Computed values

LiSc2MgHg4 (R-3m) by r2SCAN meta-GGA -> imaginary part of the dielectric constant due to interband transitions at 0.5 eV 58, imaginary part of the dielectric constant due to interband transitions at 0.75 eV 47, imaginary part of the dielectric constant due to interband transitions at 1 eV 36, imaginary part of the dielectric constant due to interband transitions at 1.25 eV 18, imaginary part of the dielectric constant due to interband transitions at 1.5 eV 13, imaginary part of the dielectric constant due to interband transitions at 2 eV 12
LiCoPdO4 (Imma) by r2SCAN+U -> magnetic moment 0.00 μB per atom
ReTl2I4Cl2 (C2/m) by r2SCAN+rVV10 -> in-plane effective electron mass m*e,∥ 0.91 m_0, me* (DOS) 2.0 m_0, effective density of states for electrons at T = 300 K 6.9e+19 cm⁻³, ΔE to next CB (same spin) 0.34 eV, hole mass 1.5 m_0, in-plane mh* 1.5 m_0
CaScPt2 (P4/mmm) by r2SCAN meta-GGA -> unscreened Drude plasma energy 6.28 eV, lowest plasmon energy 11.07 eV, −ε1/ε2 at 633 nm 1.1, solar-weighted absorptance of an optically thick sample 33 %, visible transmittance T_vis at a film thickness of 10 nm 44 %, spectral width of the indefinite-permittivity range 0.00 eV
Sr3MgSb2O9 (P-3m1) by HSE06 hybrid DFT -> computed minimum direct band gap 3.21 eV, computed band gap with SOC 2.99 eV, computed SOC-corrected minimum direct gap 3.21 eV
ULuBa2O6 (I4/m) by r2SCAN+U -> me* (DOS) 7.4 m_0, effective density of states for electrons at T = 300 K 5.1e+20 cm⁻³, ΔE to next CB (same spin) 0.02 eV, m*_DOS,h 36 m_0, VB effective density of states at 300 K 5.3e+21 cm⁻³, separation of the two highest valence bands in the VBM spin channel 1.10 eV
SrTlO2Cl (P21/m) by r2SCAN shifted to the HSE06 gap -> index of refraction at 589 nm approximately perpendicular to the bc-plane 1.77, RI at 589 nm (along b) 1.79, n(589 nm) at 6° from c 1.98
AgTl2KF8 (Pmmm) by HSE06 hybrid DFT -> computed E_gap 1.76 eV
RuNa2H2F8 (C2/m) by r2SCAN meta-GGA -> me* (DOS) 34 m_0, effective density of states for electrons at T = 300 K 5.1e+21 cm⁻³, ΔE to next CB (same spin) 0.17 eV, m*_DOS,h 20 m_0, VB effective density of states at 300 K 2.2e+21 cm⁻³, separation of the two highest valence bands in the VBM spin channel 0.73 eV
Bi3CaSr (Pnna) by r2SCAN+rVV10 (remark: metallic, and in good metals electrons carry most of the heat) -> B/G 2.00, longitudinal wave velocity 3.00 km/s, transverse speed of sound 1.65 km/s, mean acoustic wave velocity 1.84 km/s, TD 170 K, theoretical minimum κL 0.34 W m⁻¹ K⁻¹
ordered Hf4.5Ti0.5In (P4/mmm) by r2SCAN meta-GGA -> spectral reflectance R(λ) at 450 nm 52 %, spectral reflectance R(λ) at 550 nm 56 %, spectral reflectance R(λ) at 633 nm 60 %, spectral reflectance R(λ) at 650 nm 61 %
Ir5AuS8 (F-43m) by r2SCAN meta-GGA -> imaginary part of the dielectric constant due to interband transitions at 3 eV 13, imaginary part of the dielectric constant due to interband transitions at 5 eV 8.6